{"compound": "C15H10F2O", "space_group": "P-1, no. 2", "method": "r2SCAN+rVV10", "electrons per atom (filled shells, C 2p)": 2.8, "band centre from the valence band top (filled shells, C 2p) [eV]": -4.88, "electrons per atom (filled shells, H 1s)": 0.7, "band centre from the valence band top (filled shells, H 1s) [eV]": -5.86, "electrons per atom (filled shells, O 2p)": 4.6, "band centre from the valence band top (filled shells, O 2p) [eV]": -3.00}
{"compound": "CaAu4Zn6 intermetallic", "space_group": "P-6m2, no. 187", "method": "DFT-r2SCAN", "colour CIELAB (L*)": 92, "colour CIELAB (a*)": -1, "colour CIELAB (b*)": 2, "colour CIELAB (C*)": 2}